1. Cl-terminated Si(001)-(2×1), reaction PH3(g) + Cl* → PH2* + HCl(g) (exchange with a surface group; the two bonds swap partners) at a surface Ge atom next to Ge, slab model with a 2.36 nm² lateral cell: r2SCAN+rVV10 (remark: not checked against measurements) activation barrier (from the adsorbed state) 0.66 eV, transition-state energy (relative to the separated reactants) 0.53 eV, reverse barrier (from an intermediate) 0.26 eV